formula & symmetry & system & experiment & functional & remark & result \\
\hline
Zr2Pd9Al & P4/mmm & Sc substituting for Zr, 1 in 4 & - & HSE & - & density of states N(E) averaged over approximately E$_F$ ± 0.4 eV 0.230 states/eV per atom \\
anti-ThCr2Si2-type La$_2$BiO$_2$ & - & Nb$_{\mathrm{La}}$, 1 in every 10 substituted & - & r2SCAN+rVV10 & - & density of states N(E) averaged over approximately E$_F$ ± 0.4 eV 0.278 states/eV per atom \\
Pt$_6$TeSe$_5$ & R32 & - & - & r²SCAN & - & density of states N(E) averaged over approximately E$_F$ ± 0.4 eV 0.545 states/eV per atom \\
HfZrSe$_2$Te$_2$ & P3m1 & - & - & rVV10 & doubtful & density of states N(E) averaged over approximately E$_F$ ± 0.4 eV 0.296 states/eV per atom \\
W$_2$MoSi$_5$C$_8$ & R3m & N$_{\mathrm{C}}$ (site 7 of 8), dopant: N, 3.12% & - & r2SCAN+SOC & - & density of states N(E) averaged over approximately E$_F$ ± 0.4 eV 0.322 states/eV per atom \\
InGa$_5$Sb$_3$Bi$_2$As & Pmm2 & - & - & LDA & - & density of states N(E) averaged over approximately E$_F$ ± 0.4 eV 0.074 states/eV per atom \\
Hf$_2$TaS$_2$Se$_4$ & P3m1 & Ta$_{\mathrm{Hf}}$[0] (next to 3 S and 3 Se), supercell of 36 atoms & - & HSE06+D3(BJ) & - & density of states N(E) averaged over approximately E$_F$ ± 0.4 eV 0.291 states/eV per atom \\
211 MAX phase vanadium aluminum carbide & - & - & - & r²SCAN & - & density of states N(E) averaged over approximately E$_F$ ± 0.4 eV 0.538 states/eV per atom \\
Sc6Ge2PTe3 & C2/m & - & - & OFR2 & - & density of states N(E) averaged over approximately E$_F$ ± 0.4 eV 0.288 states/eV per atom \\
InGa$_4$P$_2$Sb$_3$ & Cm & Pb$_{\mathrm{Ga}}$ (next to 1 P and 3 Sb), 1 in every 12 substituted & - & optPBE-vdW & - & density of states N(E) averaged over approximately E$_F$ ± 0.4 eV 0.145 states/eV per atom \\
Hf$_2$Ni$_2$Si$_3$ & P2$_1$/m & V$_{\mathrm{Si}}$[0] (6-fold site), supercell of 28 atoms & - & HSE & - & density of states N(E) averaged over approximately E$_F$ ± 0.4 eV 0.312 states/eV per atom \\
PdAl$_3$ & Pnma & Sn$_{\mathrm{Al}}$ (9-fold site), 1 in every 24 substituted & - & r2SCAN+SOC & - & density of states N(E) averaged over approximately E$_F$ ± 0.4 eV 0.244 states/eV per atom \\
WMoS$_2$Te$_2$ & P2$_1$/m & Sb$_{\mathrm{Mo}}$, 1 in every 4 substituted & - & optB88-vdW & - & density of states N(E) averaged over approximately E$_F$ ± 0.4 eV 0.385 states/eV per atom \\
Pt5AgZn4 & P4/mmm & neutral Ag-on-Pt antisite (site 2 of 3), 40-atom cell & - & r²SCAN & - & density of states N(E) averaged over approximately E$_F$ ± 0.4 eV 0.246 states/eV per atom \\
CoPt$_3$ & Pm-3m & - & ordered moment 1.64 μB (Cu3Au type, for Co, atomically ordered) & BEEF-vdW & - & density of states N(E) averaged over approximately E$_F$ ± 0.4 eV 1.251 states/eV per atom; spin polarization P close to the Fermi level -43.36 %; maximum atom-resolved spin moment 1.911 Bohr magnetons \\
La$_3$P$_2$S & P-3m1 & P$_{\mathrm{S}}$[0], supercell of 54 atoms & - & GGA-PBEsol & - & density of states N(E) averaged over approximately E$_F$ ± 0.4 eV 0.289 states/eV per atom \\